Q: What does DFT-PBE give for BaCaW₂O₈ (space group #82) (P = 15 GPa)?
A: The average volume per atom is 13.1 Å³ per atom.

Q: What does DFT (LDA) give for MnCoPdNi (space group #47) (+1% equibiaxial strain in (001), other strain components zero)?
A: The net magnetic moment μ is 1.35 μB per atom.

Q: What does WC give for Cd₄MnS₅ (space group #160) (-2% (0001) biaxial strain)?
A: The average volume per atom is 23.8 Å³ per atom.

Task: estimate the DFT-PBEsol result for FeCoPt (space group #107) (same cell size and shape as FeCoNi).
Answer: c-axis Drude plasma frequency 5.827 eV, (ρλ)_avg over directions 4.451 10⁻¹⁶ Ω m², basal-plane ρλ 3.946 10⁻¹⁶ Ω m² and ρλ product along [001] 5.982 10⁻¹⁶ Ω m²

Task: estimate the HSE06@PBE result for Ge₃SSeTe (space group #156).
Answer: computed lowest direct bandgap 0.397 eV

Q: What does CHGNet 0.3.0 (machine-learned potential) give for a sheet of TiSSe (+3% uniaxial strain in its plane, at right angles to a shortest lattice vector)?
A: The elastic strain energy is 2.837 meV/atom and the uniaxial membrane stress (negative in compression) is 0.835 N/m.

Task: estimate the r2SCAN+rVV10 result for HfTaSe4 (space group P2/m).
Answer: electronic density of states near the Fermi level (within about 0.2 eV) 0.334 states/eV per atom

Q: What does SCAN give for InGaAl₂O₆ (space group #146) (remark: doubtful)?
A: The hole conductivity effective mass (directional harmonic mean) is 1.701 m0.

Task: estimate the Stillinger-Weber (force field) result for Zn₃SeTe₂ (space group #44).
Answer: modulus of rigidity (Hill average) 28.26 GPa, Hill-averaged Young's modulus 74.61 GPa, Poisson's ratio (Hill) 0.320, polycrystalline longitudinal elastic wave velocity v_l 4.386 km s⁻¹, v_t (polycrystal) 2.257 km s⁻¹ and Debye temperature Θ_D from the average sound velocity 252.5 K

Q: What does MACE-MPA-0 (machine-learned potential) give for MoFe₂B₄ (space group #71) (+0.75% uniaxial deformation along [001])?
A: The elastic strain energy is 0.668 meV/atom and the uniaxial normal stress (compression negative) is 3.449 GPa.

Task: estimate the DFT-PBE result for Mo₂ZrTiN₄ (space group #25) (same cell size and shape as Cr₂ZrTiN₄).
Answer: electronic density of states near the Fermi level (within about 0.2 eV) 0.545 states/eV per atom

Q: What does PBE+D3(BJ) give for CsLuS₂O₈ (space group #12) (+1.5% (100) biaxial strain)?
A: The computed bandgap energy is 5.52 eV.

In the lab, unstrained HgS (cinnabar, P3121) shows a longitudinal speed of sound of 2.4 km/s and a transverse speed of sound of 1.27 km/s. In the lab, unstrained HgS (phase not stated) shows a Debye temperature of 152 K (calorimetric, extrapolated to 0 K).
Q: What does DFT-PBEsol give for β-HgS (space group #216) (same cell size and shape as CdS)?
A: The polycrystalline longitudinal elastic wave velocity v_l is 3.396 km s⁻¹, the v_t (polycrystal) is 1.371 km s⁻¹ and the Debye temperature Θ_D from the average sound velocity is 158.7 K.

Task: estimate the rev-vdW-DF2 result for MoW₂ (space group #164).
Answer: electronic density of states near the Fermi level (within about 0.2 eV) 0.502 states/eV per atom and mean Fermi speed 7.998 10⁵ m/s

Q: What does DFT-r2SCAN give for Sn3C2Ge (space group P63mc)?
A: The average volume per atom is 19.8 Å³ per atom.

Q: What does DFT-PBE give for Ta₃Zr₅Si₈ (space group #25)?
A: The electronic density of states near the Fermi level (within about 0.4 eV) is 0.518 states/eV per atom.

Task: estimate the DFT-PBEsol result for Sb₂GaN₃ (space group #8) (same cell size and shape as In₂GaN₃).
Answer: electronic density of states near the Fermi level (within about 0.4 eV) 0.229 states/eV per atom

When In2O3 (Ia-3) is measured, the formation enthalpy is -1.9 eV/atom (298 K).
Task: estimate the r2SCAN+D4 result for In₂O₃ (space group #12).
Answer: ΔH_f -1.81 eV/atom

Experimentally, unstrained BaO (phase not stated) has an electron mass of 0.59 m_e (600 K, Hall mobility).
Task: estimate the vdW-DF result for NiAs-type BaO (-2.4% uniaxial deformation along [11̄00]) (remark: doubtful).
Answer: electron effective mass m* 0.55 m0

Task: estimate the DFT-PBEsol result for GaAl₃S₄ (space group #121).
Answer: ΔH_f -0.49 eV/atom

Task: estimate the PET-MAD-S 1.6 (machine-learned potential) result for K₂Ge₂PSb (space group #156).
Answer: bulk modulus K 33 GPa

Q: What does GW (G0W0@PBE) give for CsKCl₂ (space group #166) (+1% (0001) biaxial strain)?
A: The computed bandgap energy is 7.64 eV.

Q: What does GFN1-xTB (tight binding) give for Si₄GeSn₃ (space group #3) (+3% uniaxial deformation along [010])?
A: The elastic strain energy is 3.741 meV/atom and the uniaxial normal stress (compression negative) is 1.539 GPa.

Q: What does HSEsol give for a 2D sheet of CuInTe₂?
A: The electron affinity χ is 3.85 eV.

Task: estimate the PBE+D3(BJ) result for HfSSe (space group #10) (-0.5% uniaxial deformation along [001]).
Answer: lattice constant a 5.961 Å, length of lattice vector b 3.661 Å, c-axis lattice parameter 6.288 Å, volumetric mass density 7.008 g/cm³, mean distance to the closest neighbouring atom 2.577 Å and minimum first-shell distance around S 2.534 Å

Task: estimate the vdW-DF2 result for NbVO₄ (space group #65).
Answer: average volume per atom 11.8 Å³ per atom

Q: What does PET-OMat-S (machine-learned potential) give for Ti2CuAl (space group Cmmm) (+1.2% uniaxial strain along [100])?
A: The elastic strain energy is 0.227 meV/atom and the uniaxial normal stress (compression negative) is 0.424 GPa.

Task: estimate the DFT-PBEsol result for KNaMg₂As₂ (space group #99) (+3% equibiaxial strain in (100), other strain components zero).
Answer: electron effective mass m* 0.11 m0

Q: What does DFT-PBEsol give for CuZnS₂ (space group #156) (+3% (0001) biaxial strain)?
A: The electronic density of states near the Fermi level (within about 0.2 eV) is 0.508 states/eV per atom, the mean Fermi speed is 3.682 10⁵ m/s, the elastic strain energy is 14.82 meV/atom and the average in-plane stress (σ_xx + σ_yy)/2 (tensile > 0) is 4.217 GPa.

Task: estimate the DFT-PBE result for Cu₃Mn (space group #47) (remark: not the ground state).
Answer: electronic density of states near the Fermi level (within about 0.2 eV) 0.541 states/eV per atom, mean Fermi speed 4.814 10⁵ m/s, spin polarization near the Fermi level -48.81 % and largest atomic spin magnetic moment 3.428 μB

Q: What does CHGNet 0.3.0 (machine-learned potential) give for Mg₃Cd (space group #221)?
A: The average volume per atom is 22.0 Å³ per atom.

Q: What does SevenNet-0 (machine-learned potential) give for Co2Ni2GeSi3 (space group Pm) (-3% biaxial strain in the (001) plane)?
A: The elastic strain energy is 11.73 meV/atom and the average in-plane stress (σ_xx + σ_yy)/2 (tensile > 0) is -5.195 GPa.